DFT results

We ran HSEsol on a neutral Ba vacancy (4-fold site) in Ba2Ag (P31m) (27-atom cell) and found that its density of states within about 0.4 eV of the Fermi level is 0.913 states/eV per atom.
When Ta_Ca (12-fold site) in monoclinic Ca₃Zn₂Ga₉ (C2/m, #12) (substituted fraction x = 1/6) is calculated with MACE-MPA-0 (machine-learned potential), the substitution energy is 3.0 eV.
We ran DFT-LDA on hexagonal MgZrAl(101̄0) surface (P6̄2m, #189) (6.8 Å thick layer) (remark: doubtful: it includes the strain energy of another functional's geometry) and found that its surface energy is 1.7 J/m².
We ran DFT (PBEsol) on a neutral Pd vacancy in Nb3Pd (Pm-3n) (32-atom cell) and found that its density of states within about 0.4 eV of the Fermi level is 1.109 states/eV per atom.